Computed values

When hexagonal NbB2 is calculated with AM05, the D(E) averaged from about 0.2 eV below to about 0.2 eV above E_F is 0.339 states/eV per atom and the average v_F is 8.246 10⁵ m/s.

We ran DFT (r2SCAN) on rubidium mercury fluoride (Rb2HgF6) in Fm-3m, No. 225 and found that its D(E) averaged from about 0.2 eV below to about 0.2 eV above E_F is 0.960 states/eV per atom.

When Nd2Cu2Cd intermetallic in Immm, No. 71 is calculated with SCAN+rVV10, the D(E) averaged from about 0.2 eV below to about 0.2 eV above E_F is 1.314 states/eV per atom, the near-E_F spin polarization is 52.89 % and the largest on-site spin moment is 2.937 μ_B.

When yttrium tantalum niobium silicide (Y2TaNbSi2) in P-4m2, No. 115 is calculated with DFT (r2SCAN), the D(E) averaged from about 0.2 eV below to about 0.2 eV above E_F is 0.978 states/eV per atom.

We ran DFT (PBEsol) on lutetium copper silicide (LuCu2Si) in Cmcm, No. 63 (biaxial ε_∥ = +2%, (100) plane) and found that its D(E) averaged from about 0.2 eV below to about 0.2 eV above E_F is 0.388 states/eV per atom, its E(ε) − E(0) is 6.276 meV atom⁻¹ and its average of the two in-plane principal stresses (tension taken as positive) is 3.524 GPa.

We ran DFT (r2SCAN) on Ca2Cd3Cu2 intermetallic in C2/m, No. 12 ((001) in-plane biaxial strain of +1.6%, no out-of-plane cell relaxation) and found that its D(E) averaged from about 0.2 eV below to about 0.2 eV above E_F is 0.447 states/eV per atom, its E(ε) − E(0) is 3.612 meV atom⁻¹ and its average of the two in-plane principal stresses (tension taken as positive) is 1.711 GPa.

When uranium tungsten nitride (UWN4) in P4/mmm, No. 123 (biaxial ε_∥ = +1.5%, (001) plane) is calculated with WC, the D(E) averaged from about 0.2 eV below to about 0.2 eV above E_F is 0.437 states/eV per atom.

When NdAlSi2 in P-3m1 (+1.6% biaxial strain in the (0001) plane) is calculated with DFT (PBEsol), the D(E) averaged from about 0.2 eV below to about 0.2 eV above E_F is 1.626 states/eV per atom, the near-E_F spin polarization is 79.74 %, the largest on-site spin moment is 3.203 μ_B, the E(ε) − E(0) is 5.036 meV atom⁻¹ and the average of the two in-plane principal stresses (tension taken as positive) is 2.426 GPa.

We ran optB88-vdW on TaMo2W3Al2 intermetallic in C2, No. 5 and found that its D(E) averaged from about 0.2 eV below to about 0.2 eV above E_F is 0.322 states/eV per atom.

We ran DFT (r2SCAN) on TiCuAl2 intermetallic in P4/mmm, No. 123 and found that its D(E) averaged from about 0.2 eV below to about 0.2 eV above E_F is 0.477 states/eV per atom, its average v_F is 4.548 10⁵ m/s, its shear modulus (VRH average) is 77.89 GPa, its Young's modulus (Voigt–Reuss–Hill average) is 194.7 GPa, its c11 is 213.7 GPa and its c12 is 79.04 GPa.

When iron palladium antimonide (FePd6Sb) in P4/mmm, No. 123 ((001) in-plane biaxial strain of +3%, no out-of-plane cell relaxation) is calculated with DFT (LDA), the D(E) averaged from about 0.2 eV below to about 0.2 eV above E_F is 0.840 states/eV per atom, the near-E_F spin polarization is -43.66 %, the largest on-site spin moment is 3.276 μ_B, the E(ε) − E(0) is 32.39 meV atom⁻¹ and the average of the two in-plane principal stresses (tension taken as positive) is 11.07 GPa.

We ran HISS on Ca3MgZn3 intermetallic in Imm2, No. 44 and found that its D(E) averaged from about 0.2 eV below to about 0.2 eV above E_F is 0.543 states/eV per atom.

We ran DFT (PBEsol) on tantalum iron phosphide (TaFe2P2) in P-3m1, No. 164 and found that its D(E) averaged from about 0.2 eV below to about 0.2 eV above E_F is 0.967 states/eV per atom.

When V2Ta2Mo3 in C2/m (on the lattice of V2W2Mo3) is calculated with DFT (PBEsol), the D(E) averaged from about 0.2 eV below to about 0.2 eV above E_F is 0.762 states/eV per atom.

When C3 Si1 Ta1 V1 in P3m1, No. 156 (-0.5% uniaxial deformation along [1-100]) is calculated with DFT (r2SCAN), the D(E) averaged from about 0.2 eV below to about 0.2 eV above E_F is 0.434 states/eV per atom, the E(ε) − E(0) is 0.305 meV atom⁻¹ and the uniaxial stress σ (positive in tension) is -1.526 GPa.

When Al3Mo2Cu intermetallic in P4/mmm, No. 123 (biaxial ε_∥ = -2%, (001) plane) is calculated with DFT (PBEsol), the D(E) averaged from about 0.2 eV below to about 0.2 eV above E_F is 0.614 states/eV per atom and the average of the two in-plane principal stresses (tension taken as positive) is -4.261 GPa.